According to WC, tetragonal Ca5Se4Te (I4/m) (remark: without LO-TO splitting) has a highest optical phonon frequency at Γ of 236 cm-1.
At the AM05 level, cubic MgZn3O4 (P-43m) (pressure: 2 GPa) shows an atomic volume of 11.8 Å³ per atom.
According to r2SCAN+D3(BJ), rhombohedral Hf2TiSe6 (R-3) (+1.5% (0001) biaxial strain) has an E_strain of 4.897 meV per atom and an average in-plane stress (tensile positive) of 2.106 GPa.
According to r2SCAN+D3(BJ), CdI2-type VI2 (P-3m1) (+3% uniaxial strain along [1-100]) has a minimum optical phonon frequency ω_min at the Γ point (imaginary modes negative) of 88.20 cm-1.
According to r²SCAN, tetragonal Fe2SiGe (P4/mmm) has an incompressibility of 238 GPa.
According to HISS+SOC, monoclinic PtNiO4 (C2/m) has a computed VBM–CBM gap of 2.03 eV.
At the DFT-LDA level, cubic ErAu5 (F-43m) shows a net spin moment of 0.39 μB per atom.
At the optB88-vdW level, rhombohedral Sn3S3Se2Te (R3) shows a computed minimum direct band gap of 0.505 eV.
At the PBEsol+DMFT level, cubic V3CuN (Pm-3m) (in the Co3CuN lattice) shows a computed VBM–CBM gap of 0.00 eV.
According to GGA-PBEsol, tetragonal RhPtRuAl3 (P4mm) (remark: without LO-TO splitting) has a highest optical phonon frequency at Γ of 400 cm-1.
According to SevenNet-0+D3(BJ) (machine-learned potential), trigonal LaHfSbO6 (P312) has an atomic volume of 14.4 Å³ per atom.
According to evGW@r2SCAN, trigonal Na2YScS4 (P-3m1) has a computed minimum direct band gap of 4.937 eV.